Crystal & Symmetry & Case & Method & Remark & Result \\
\hline
β-phase Si$_3$N$_4$(0001) with mixed surface termination, 6.0 OH plus 6.0 NH per nm² & - & 1.50 nm² supercell & HSE06//r²SCAN+rVV10 & - & highest occupied level of the slab's upper half (relative to vacuum) -7.47 eV; lowest unoccupied level of the slab's upper half (relative to vacuum) -1.27 eV \\
a free-standing (001) film of 5 cation layers cut from monoclinic (P21/c) HfO2 & - & bare & HSE06 on r²SCAN+rVV10 geometries & not checked against measurements & surface energy (mean of both faces) 1.61 J/m2; energy relative to the bulk monoclinic (P21/c) phase 528.9 meV per cation; magnitude of the difference between its faces' vacuum levels 0.01 eV \\
H-covered Ge(111) & - & reaction Cl(g) + H* → HCl(g) (abstraction by a radical) at a surface Ge atom, 1.25 nm² cell & transition-state theory on rev-vdW-DF2//r²SCAN+rVV10 & r2SCAN+rVV10 missed its lab check on barriers & log10 of the rate constant of crossing the barrier in s⁻¹ (from the adsorbed state, 300 °C) 10.8; log10 of the rate constant of crossing the barrier in s⁻¹ (from the adsorbed state, 400 °C) 11.2; log10 of the rate constant of crossing the barrier in s⁻¹ (from the adsorbed state, 500 °C) 11.5 \\
the reaction SiH(CH3)3* → Si(CH3)3* + H* on Co(0001) & - & - & rev-vdW-DF2 & this method missed its lab check; the path may rise further; it probably has a faster way to split; only an estimate, as no saddle converged & activation barrier from the adsorbed reactant 0.38 eV; energy of the transition state relative to the gas-phase reactant -0.01 eV \\
amorphous InGaZnO4 (cooled at 3 K/ps) & - & Zn atom (bonded to 4 O; 3.52 Å from the defect) at an O vacancy holding two H (charge 0; as two H on metals; the missing O was bonded to 2 In and 1 Zn; nearest metals In at 2.0 Å, In at 2.1 Å, Zn at 2.2 Å, Ga at 2.9 Å and Zn at 3.3 Å) & LAK on r²SCAN geometries & such values missed their lab check; a learned potential made the glass & quadrupole coupling C_Q of ⁶⁷Zn -23.2 MHz \\
the gas-phase dissociative ionization e⁻ + GaH2(NMe2) → GaH2⁺ + NMe2 + 2 e⁻ & - & - & B2GP-PLYP-D3(BJ)//ωB97X-D3(BJ) & not checked against measurements & thermochemical threshold energy at 0 K 10.47 eV \\
wurtzite GaN & P63mc & Sb on Ga's site, charge +2, no free-carrier scattering, 1e20 defects/cm³, averaged over directions & r²SCAN + T-matrix and Boltzmann transport & this method missed its lab check on dopants that give free carriers; the defect's scattering is probably a little low & lattice thermal conductivity at 200 K 228 W/(m K); lattice thermal conductivity at 400 K 115 W/(m K); lattice thermal conductivity at 600 K 79.2 W/(m K) \\
Rh(EtCp)(chd)/(CH3)2NNH2 thermal ALD process for Rh on Rh(111) & - & doses: 10 Pa for 2 s then 100 Pa for 10 s, with 5 s purges, chd: 1,3-cyclohexadiene & a mean-field microkinetic model on optB88-vdW//rev-vdW-DF2 (worse than guessing on published processes) & this model missed its lab check; the model has no sink for the precursor's carbon, so any that stays limits growth; no growth of Rh, with solid C favoured; that may be false, as this functional puts deposition too far uphill & net Rh growth per cycle (100 °C) 0.00 atoms/nm²; net Rh growth per cycle (200 °C) 0.00 atoms/nm² \\
tetragonal tungsten silicide & I4/mmm & freestanding NW (wire axis ∥ [110], D = 0.48 nm), longitudinal transport at 300 K, one 6-atom W$_2$Si$_4$ unit per period & PBEsol + non-self-consistent spin-orbit coupling on rescaled r²SCAN geometries & not checked against measurements; partly reconstructed from the ideal cut; run without spin, though it may be magnetic & ballistic conductance (Fermi level shifted by -0.2 eV) 2.22 G₀; ballistic conductance (Fermi level shifted by -0.1 eV) 1.99 G₀; ballistic conductance (Fermi level shifted by +0.1 eV) 1.11 G₀; ballistic conductance (Fermi level shifted by +0.2 eV) 2.74 G₀ \\
an extra Mo atom in hydrogenated amorphous silicon nitride (SiN:H) with 20% H & - & mean over cells' lowest sites & DD-PBE0 on r²SCAN geometries & not checked against measurements; the glass is a bond-switching model; the guest binds to a flaw of the glass in some cells; charge or spin leaves the guest in some cells & transition level above valence band (+4/+3) 0.46 eV \\
interstitial H in non-crystalline In-Ga oxide of metal ratio In:Ga = 1:2 & - & charge -1 (hydroxyl), O–In bond lengths 2.17 and 2.23 Å, H to next O 1.75 Å & r²SCAN & a learned potential made the glass; this method's wavenumbers just missed their lab check & harmonic O-H stretch wavenumber 3234 cm-1; O-H bond length 0.991 Å; Bader charge of H 0.62 e \\
In-Ga-Zn oxide (amorphous, 3:1:1 metal atomic ratio) & - & Ga atom (bonded to 5 O at 1.83 to 2.27 Å), pristine structure from quench run 1 & HSE06 on r²SCAN geometries & such values missed their lab check; a learned potential made the glass & quadrupole coupling C_Q of ⁷¹Ga 25.1 MHz \\
BN & F-43m & W on B's site & DD-RSH-CAM & - & zero phonon line (hole capture at charge 0) 4.70 eV; relaxation energy (hole capture at charge 0) 0.56 eV; mean phonon energy (hole capture at charge 0) 103 meV; classical barrier to nonradiative capture (hole capture at charge 0) 7.60 eV; emission peak if radiative (hole capture at charge 0) 4.14 eV; emission width at 300 K (hole capture at charge 0) 0.58 eV \\
In-Ga-Zn oxide (amorphous, 1:2:1 metal atomic ratio) & - & O atom (neighbours Ga at 1.89 Å (which has 4 O), Zn at 2.06 Å (4 O), In at 2.11 Å (5 O), In at 2.54 Å (6 O); 3.25 Å from the defect) at interstitial H (charge -1; as H on metal; nearest metals Zn at 1.5 Å, Ga at 2.1 Å, In at 3.3 Å, Zn at 3.4 Å and Ga at 3.5 Å) & r²SCAN ΔSCF & not checked against measurements; a learned potential made the glass; usually not the lowest form at this charge; includes a lasting rearrangement of the glass; without the cell's charged background, about 0.2 eV higher per unit of positive charge & core-level O 1s binding-energy shift (relative to its element's mean in the defect-free film) 0.02 eV \\
gas-phase dissociative ionization e⁻ + BeMe2 → BeMe⁺ + CH3 + 2 e⁻ & - & - & B2GP-PLYP-D3(BJ)//ωB97X-D3(BJ) & not checked against measurements & thermochemical threshold energy at 0 K 11.73 eV \\
Ru(0001) (one adatom) & - & reaction RuCl2(CO)2* + CO(g) → RuCl2(CO)3* at the added Ru atom (originally bonded to 3 Ru), 1.57 nm² supercell & RPBE//r²SCAN+rVV10 & not checked against measurements; a ligand lies nearer to the terrace than to the adatom; a state may be metastable; its electronic state is in doubt & reaction energy of the ligand's uptake -0.97 eV \\